DFT results

Task: estimate the ωB97M-V//r2SCAN+rVV10 result for the reaction Ni* + 2 Cl* + HBr(g) → Ni vacancy + NiClBr(g) + HCl(g) at a top Ni atom (originally bonded to 5 Cl) on NiCl2 (10-14) (lateral cell area of 1.44 nm²) (remark: r2SCAN+rVV10 missed its lab check on which materials etch).
Answer: energy of the overall reaction per atom removed 3.33 eV

Task: estimate the HSE06-D3(BJ)//r2SCAN+rVV10 result for the reaction In* + 3 F* + 2 pyridine(g) → In vacancy + InF3(py)2(g) (py = pyridine) at a top In atom (originally bonded to 3 O and 3 F) on fluorinated bixbyite In2O3(111) with 3.4 F/nm² (lateral cell area of 1.78 nm²) (remark: not checked against measurements).
Answer: energy of the overall reaction per atom removed 3.48 eV